Calculated properties

compound, symmetry, system, theory, remark, result
Cr2O5Te, "P-1, #2", -, r2SCAN meta-GGA, -, ΔE_f -1.86 eV/atom
Ca3Li4Si2N6, "C2/m, #12", -, r2SCAN meta-GGA, -, density 2.86 g/cc; energy relative to the most stable decomposition products 7 meV atom⁻¹; atomisation energy per atom 4.52 eV/atom
Al2CuAsSe2, "I-4m2, #119", -, "HSE06 with spin-orbit coupling where it matters, at 300 K", -, hole density-of-states effective mass (HSE06) 0.75 m₀
GdLiK2H6(311) slab, "Fm-3m, #225", -, r2SCAN+rVV10, -, surface energy γ 0.46 J m⁻²
Zn6HgO7, "P6_3, #173", -, HSE06 hybrid DFT, -, ΔE_f -1.33 eV/atom
HgCu2SiSe3S, "Cm, #8", -, "the study of doping limits (r2SCAN, against HSE06's band edges)", -, n-type dopability limit below the conduction-band minimum (CBM) 0.27 eV; p-type doping limit above the VBM 0.10 eV; minimum of the electron and hole doping limits 0.10 eV
SnPd6Y, "Fm-3m, #225", -, DFT (PBEsol), -, elastic shear modulus 64 GPa; E 169 GPa
Zr3O3N2, "Cmc2_1, #36", -, r2SCAN meta-GGA, -, net spin moment 0.00 Bohr magnetons per atom
Ga18YGdB4N24(120) slab, "P1, #1", -, r2SCAN meta-GGA, -, surface energy γ 1.42 J m⁻²
MnHgTe3O12, "R-3, #148", -, r2SCAN+U, -, net spin moment 0.00 Bohr magnetons per atom
D8₈ Mn5Si3, -, -, r2SCAN meta-GGA, -, incompressibility 147 GPa
Lu6Mg5Ge5O24, I-42d, (001) surface, r2SCAN meta-GGA, may be polar, surface energy γ 1.53 J m⁻²
K3SrCaY3Mn4O16, P21, -, r2SCAN meta-GGA, -, ΔE_f -2.69 eV/atom
V6Hf2Co2TlNa5O24, "C2/c, #15", face: (1 1 0), r2SCAN+U, -, OER overpotential 0.93 V; Gibbs free energy change for converting adsorbed OH to adsorbed O 2.16 eV; ΔG_OH* 1.56 eV
MoWMg2N4(001) slab, "Pbcm, #57", -, r2SCAN meta-GGA, -, ionization potential 3.58 eV
Zr2Ir6B, Fm-3m, -, r2SCAN meta-GGA, -, ΔE_f -0.89 eV/atom